First-principles data

Task: estimate the PBEsol (partly with r²SCAN force constants) + T-matrix and Boltzmann transport result for oxygen-site nitrogen (N_O) in B1 magnesium oxide (+1 charge state with 2 unpaired e⁻, excluding scattering by free carriers) (remark: the same calculation in r2SCAN missed its lab check on dopants that give free carriers; the defect's scattering is probably a little low; leaves out scattering by the defect's spin or reorientation; sensitive to a small gap between the defect's levels).
Answer: defect concentration for a 10% reduction in lattice thermal conductivity at 300 K 1.8e+19 cm⁻³ and defect concentration for a 50% reduction in lattice thermal conductivity at 300 K 2.4e+20 cm⁻³

Q: What does HSE06 (partly with r²SCAN force constants) + T-matrix and Boltzmann transport give for silicon-site copper (Cu_Si) in 3C-silicon carbide (F-43m) (uncharged, 3 unpaired e⁻) (remark: the same calculation in r2SCAN missed its lab check; leaves out scattering by the defect's spin or reorientation; may not be converged in the phonon mesh; from a small supercell, whose images affect the defect strongly)?
A: The defect concentration for a 10% reduction in lattice thermal conductivity at 300 K is 2.8e+18 cm⁻³ and the defect concentration for a 50% reduction in lattice thermal conductivity at 300 K is 6.8e+19 cm⁻³.

Task: estimate the PBEsol (partly with r²SCAN force constants) + T-matrix and Boltzmann transport result for Zn on Ga's site in zinc-blende GaAs (F-43m) (charge -1, no free-carrier scattering) (remark: the same calculation in r2SCAN missed its lab check on dopants that give free carriers; the defect's scattering is probably a little low; the change in the bonds probably reaches beyond the atoms calculated).
Answer: defect concentration for a 10% reduction in lattice thermal conductivity at 300 K 1.4e+20 cm⁻³

Task: estimate the PBEsol (partly with r²SCAN force constants) + T-matrix and Boltzmann transport result for aluminum-site cobalt (Co_Al) in wurtzite aluminum nitride (charge state -1, 3 unpaired electrons, free-carrier scattering neglected, directionally averaged) (remark: the same calculation in r2SCAN missed its lab check on dopants that give free carriers; the defect's scattering is probably a little low; leaves out scattering by the defect's spin or reorientation).
Answer: defect concentration for a 10% reduction in lattice thermal conductivity at 300 K 5.1e+18 cm⁻³ and defect concentration for a 50% reduction in lattice thermal conductivity at 300 K 8.9e+19 cm⁻³

Q: What does r²SCAN + T-matrix and Boltzmann transport give for V_O in indium gallium zinc oxide (ZnInGaO4) (R3m) (ordered model, O site with 3 Ga and 1 Zn neighbors, q = +2, without phonon-carrier scattering, isotropic average) (remark: this method missed its lab check on dopants that give free carriers; the defect's scattering is probably a little low; the change in the bonds probably reaches beyond the atoms calculated; the real, disordered material conducts heat much less well; a lower structure may have been missed; this charge state may not be the stable one)?
A: The defect concentration for a 10% reduction in lattice thermal conductivity at 300 K is 3.7e+19 cm⁻³ and the defect concentration for a 50% reduction in lattice thermal conductivity at 300 K is 6.7e+20 cm⁻³.

Q: What does HSE06 (partly with r²SCAN force constants) + T-matrix and Boltzmann transport give for a substitutional nitrogen impurity (N_Si) in diamond cubic silicon (Fd-3m) (neutral, off-center N, 1 unpaired electron) (remark: the same calculation in r2SCAN missed its lab check; leaves out scattering by the defect's spin or reorientation; from a small supercell, whose images affect the defect strongly)?
A: The defect concentration for a 10% reduction in lattice thermal conductivity at 300 K is 7.6e+18 cm⁻³ and the defect concentration for a 50% reduction in lattice thermal conductivity at 300 K is 1.2e+20 cm⁻³.